With DFT-PBEsol, we obtain for Au$_{5}$GeSb (P4/mmm) a formation energy from the elements of 0.0 eV per atom.